CaLa2SbN in P4/mmm was studied in r²SCAN+rVV10, where its states at the Fermi level per eV per atom of its element (Ca 3d) equals 0.54, its states at the Fermi level per eV per atom of its element (La 5d) equals 0.97, its states at the Fermi level per eV per atom of its element (La 4f) equals 0.13, its states at the Fermi level per eV per atom of its element (Sb 5s) equals 0.013, its states at the Fermi level per eV per atom of its element (Sb 5p) equals 0.096 and its states at the Fermi level per eV per atom of its element (N 2p) equals 0.049.
Y3ReB7 in Cmcm was studied in DFT (r2SCAN), where its states at the Fermi level per eV per atom of its element (Y 4d) equals 0.37, its states at the Fermi level per eV per atom of its element (Re 5d) equals 1.10 and its states at the Fermi level per eV per atom of its element (B 2p) equals 0.13.
Within DFT (r2SCAN), Ag4Zn5Ga2 in P2/m is found to have a states at the Fermi level per eV per atom of its element (Ag 4d) of 0.043, a states at the Fermi level per eV per atom of its element (Zn 3d) of 0.005, a states at the Fermi level per eV per atom of its element (Ga 4s) of 0.079 and a states at the Fermi level per eV per atom of its element (Ga 4p) of 0.31.
Ta2SeS3 in P-6m2 was studied in r²SCAN+rVV10, where its states at the Fermi level per eV per atom of its element (Ta 5d) equals 1.04, its states at the Fermi level per eV per atom of its element (Se 4p) equals 0.15 and its states at the Fermi level per eV per atom of its element (S 3p) equals 0.14.
Pd8CuP2 in C2/m was studied in DFT (r2SCAN), where its states at the Fermi level per eV per atom of its element (Pd 4d) equals 0.30, its states at the Fermi level per eV per atom of its element (Cu 3d) equals 0.27 and its states at the Fermi level per eV per atom of its element (P 3p) equals 0.46.
Within DFT (r2SCAN), BaRhIrSi2 in I-4m2 is found to have a states at the Fermi level per eV per atom of its element (Ba 5d) of 0.19, a states at the Fermi level per eV per atom of its element (Rh 4d) of 0.16, a states at the Fermi level per eV per atom of its element (Ir 5d) of 0.16 and a states at the Fermi level per eV per atom of its element (Si 3p) of 0.19.
Within DFT (r2SCAN), YRu2RhGa4 in R-3m is found to have a states at the Fermi level per eV per atom of its element (Y 4d) of 0.47, a states at the Fermi level per eV per atom of its element (Ru 4d) of 0.80, a states at the Fermi level per eV per atom of its element (Rh 4d) of 0.27, a states at the Fermi level per eV per atom of its element (Ga 4s) of 0.042 and a states at the Fermi level per eV per atom of its element (Ga 4p) of 0.19.
SrCeTi2O6 in I-42m was studied in r²SCAN+U, where its states at the Fermi level per eV per atom of its element (Sr 4d) equals 0.018, its states at the Fermi level per eV per atom of its element (Ce 5d) equals 0.054, its states at the Fermi level per eV per atom of its element (Ce 4f) equals 0.18, its states at the Fermi level per eV per atom of its element (Ti 3d) equals 0.85 and its states at the Fermi level per eV per atom of its element (O 2p) equals 0.032.
La3CoIn in P1 was studied in DFT (r2SCAN), where its states at the Fermi level per eV per atom of its element (La 5d) equals 0.82, its states at the Fermi level per eV per atom of its element (La 4f) equals 0.090, its states at the Fermi level per eV per atom of its element (Co 3d) equals 0.54, its states at the Fermi level per eV per atom of its element (In 5s) equals 0.023 and its states at the Fermi level per eV per atom of its element (In 5p) equals 0.38.
YCo6As4 in P-6m2 was studied in DFT (r2SCAN), where its states at the Fermi level per eV per atom of its element (Y 4d) equals 0.20, its states at the Fermi level per eV per atom of its element (Co 3d) equals 0.55, its states at the Fermi level per eV per atom of its element (As 4s) equals 0.016 and its states at the Fermi level per eV per atom of its element (As 4p) equals 0.19.
Within DFT (r2SCAN), HfPt2Zn in Pmmn is found to have a states at the Fermi level per eV per atom of its element (Hf 5d) of 0.51, a states at the Fermi level per eV per atom of its element (Pt 5d) of 0.16 and a states at the Fermi level per eV per atom of its element (Zn 3d) of 0.009.
Within DFT (r2SCAN), Mg5CuAu4 in P4/mmm is found to have a states at the Fermi level per eV per atom of its element (Cu 3d) of 0.061 and a states at the Fermi level per eV per atom of its element (Au 5d) of 0.046.
Within DFT (r2SCAN), Rh5ZnGa4 in P4/mmm is found to have a states at the Fermi level per eV per atom of its element (Rh 4d) of 0.23, a states at the Fermi level per eV per atom of its element (Zn 3d) of 0.008, a states at the Fermi level per eV per atom of its element (Ga 4s) of 0.038 and a states at the Fermi level per eV per atom of its element (Ga 4p) of 0.088.
Y6AgGa5 in Cmmm was studied in DFT (r2SCAN), where its states at the Fermi level per eV per atom of its element (Y 4d) equals 0.63, its states at the Fermi level per eV per atom of its element (Ag 4d) equals 0.080, its states at the Fermi level per eV per atom of its element (Ga 4s) equals 0.030 and its states at the Fermi level per eV per atom of its element (Ga 4p) equals 0.22.
Ta4Nb2W5 in P-1 was studied in DFT (r2SCAN), where its states at the Fermi level per eV per atom of its element (Ta 5d) equals 0.85, its states at the Fermi level per eV per atom of its element (Nb 4d) equals 0.75 and its states at the Fermi level per eV per atom of its element (W 5d) equals 0.55.
Within DFT (r2SCAN), Mg14NbSn in Amm2 is found to have a states at the Fermi level per eV per atom of its element (Nb 4d) of 1.15, a states at the Fermi level per eV per atom of its element (Sn 5s) of 0.030 and a states at the Fermi level per eV per atom of its element (Sn 5p) of 0.27.
Within DFT (r2SCAN), Rh2IrO6 in Pnnm is found to have a states at the Fermi level per eV per atom of its element (Rh 4d) of 0.89, a states at the Fermi level per eV per atom of its element (Ir 5d) of 0.59 and a states at the Fermi level per eV per atom of its element (O 2p) of 0.33.
SrZn2Al2 in I4/mmm was studied in DFT (r2SCAN), where its states at the Fermi level per eV per atom of its element (Sr 4d) equals 0.48, its states at the Fermi level per eV per atom of its element (Zn 3d) equals 0.010 and its states at the Fermi level per eV per atom of its element (Al 3p) equals 0.38.
Within DFT (r2SCAN), Rh4Si3P in Pm is found to have a states at the Fermi level per eV per atom of its element (Rh 4d) of 0.19, a states at the Fermi level per eV per atom of its element (Si 3p) of 0.10 and a states at the Fermi level per eV per atom of its element (P 3p) of 0.10.
PrMn4Al8 in I4/mmm was studied in DFT (r2SCAN), where its states at the Fermi level per eV per atom of its element (Pr 5d) equals 0.31, its states at the Fermi level per eV per atom of its element (Mn 3d) equals 0.54 and its states at the Fermi level per eV per atom of its element (Al 3p) equals 0.14.
Within DFT (r2SCAN), YbAg2 in I4/mmm is found to have a states at the Fermi level per eV per atom of its element (Yb 5d) of 0.59, a states at the Fermi level per eV per atom of its element (Yb 4f) of 2.25 and a states at the Fermi level per eV per atom of its element (Ag 4d) of 0.026.
Y11Mg9Cu4 in Cmmm was studied in DFT (r2SCAN), where its states at the Fermi level per eV per atom of its element (Y 4d) equals 1.24 and its states at the Fermi level per eV per atom of its element (Cu 3d) equals 0.056.
WIr in P4/mmm was studied in DFT (r2SCAN), where its states at the Fermi level per eV per atom of its element (W 5d) equals 0.46 and its states at the Fermi level per eV per atom of its element (Ir 5d) equals 0.26.
Within DFT (r2SCAN), YSc2Pd2 in P4/mbm is found to have a states at the Fermi level per eV per atom of its element (Y 4d) of 1.20, a states at the Fermi level per eV per atom of its element (Sc 3d) of 0.94 and a states at the Fermi level per eV per atom of its element (Pd 4d) of 0.13.
ZrTi3Mn2 in P4/mmm was studied in DFT (r2SCAN), where its states at the Fermi level per eV per atom of its element (Zr 4d) equals 1.37, its states at the Fermi level per eV per atom of its element (Ti 3d) equals 0.65 and its states at the Fermi level per eV per atom of its element (Mn 3d) equals 0.87.
Mo2Ni5Pt2 in C2/m was studied in DFT (r2SCAN), where its states at the Fermi level per eV per atom of its element (Mo 4d) equals 1.49, its states at the Fermi level per eV per atom of its element (Ni 3d) equals 0.90 and its states at the Fermi level per eV per atom of its element (Pt 5d) equals 0.45.
Within DFT (r2SCAN), Ru in R-3m is found to have a states at the Fermi level per eV per atom of its element (Ru 4d) of 0.77.
DyCo2In in Pmma was studied in DFT (r2SCAN), where its states at the Fermi level per eV per atom of its element (Dy 5d) equals 0.56, its states at the Fermi level per eV per atom of its element (Co 3d) equals 0.62, its states at the Fermi level per eV per atom of its element (In 5s) equals 0.021 and its states at the Fermi level per eV per atom of its element (In 5p) equals 0.23.
Within DFT (r2SCAN), La3PtSi2 in Pnma is found to have a states at the Fermi level per eV per atom of its element (La 5d) of 0.56, a states at the Fermi level per eV per atom of its element (La 4f) of 0.053, a states at the Fermi level per eV per atom of its element (Pt 5d) of 0.11 and a states at the Fermi level per eV per atom of its element (Si 3p) of 0.22.
LaGaP in C2/m was studied in r²SCAN+rVV10, where its states at the Fermi level per eV per atom of its element (La 5d) equals 0.30, its states at the Fermi level per eV per atom of its element (La 4f) equals 0.062, its states at the Fermi level per eV per atom of its element (Ga 4s) equals 0.055, its states at the Fermi level per eV per atom of its element (Ga 4p) equals 0.27 and its states at the Fermi level per eV per atom of its element (P 3p) equals 0.065.
Sr2Au2Bi in P4/mbm was studied in r²SCAN+rVV10, where its states at the Fermi level per eV per atom of its element (Sr 4d) equals 0.36, its states at the Fermi level per eV per atom of its element (Au 5d) equals 0.044, its states at the Fermi level per eV per atom of its element (Bi 6s) equals 0.029 and its states at the Fermi level per eV per atom of its element (Bi 6p) equals 0.70.
Cs2KZnF6 in Fm-3m was studied in DFT (r2SCAN), where its states at the Fermi level per eV per atom of its element (Zn 3d) equals 2.05 and its states at the Fermi level per eV per atom of its element (F 2p) equals 0.99.